First-principles data

Si(100)-(2×1), with one NH2 and one H on each dimer, and every NH2 on the same side of the row, band of the symmetric N-H stretch of NH2 bonded to Si (the higher in wavenumber of 2 such; one mode per cell) at the reacting site after the step N-H* + MoO2Cl2 → N-MoO2Cl* + HCl, 1.2 nm² cell / r2SCAN+rVV10 (remark: the product may have lower forms) / ⟨d⟩ of the stretching bonds 1.012 Å / bond-projected interatomic force constant in Cartesian coordinates 41.8 eV/Å²
α-cristobalite SiO2(101) surface with 4.9 single silanol groups per nm², band of the O-H stretch of weakly hydrogen-bonded OH bonded to Si (the higher in wavenumber of 2 such; one mode per cell) at the reacting site after the step Hf-O-H* + ZrCl4 → Hf-O-ZrCl3* + HCl (earlier: HfCl4 binds at O-H and loses Cl as HCl, then H2O replaces the grafted group's Cl with OH, releasing HCl (three times)), computational cell 1.6 nm² in area / rev-vdW-DF2 (remark: the product may have lower forms) / ⟨d⟩ of the stretching bonds 0.979 Å